First-principles data

monoclinic AlGaZn2Ag (P21/m) by r²SCAN => mean Bader basin volume (Ag) 20.8 Å³, mean Bader basin volume (Zn) 15.3 Å³, mean Bader basin volume (Ga) 20.7 Å³, mean Bader basin volume (Al) 12.5 Å³
monoclinic Y3Ba2S6 (C2/m) by r2SCAN+rVV10 => mean Bader basin volume (Ba) 27.4 Å³, mean Bader basin volume (Y) 14.8 Å³, mean Bader basin volume (S) 33.1 Å³